Calculated properties

LiAuAs2I8 in C2, start: r²SCAN | G₀W₀@r²SCAN | smallest direct quasiparticle gap from G0W0 on top of r2SCAN: 2.70 eV | offset of the smallest direct gap above the band gap in G0W0 starting from r2SCAN: 0.00 eV
Na3H3Se2S in P3m1, start: r²SCAN | G₀W₀@r²SCAN | smallest direct quasiparticle gap from G0W0 on top of r2SCAN: 5.07 eV | offset of the smallest direct gap above the band gap in G0W0 starting from r2SCAN: 0.00 eV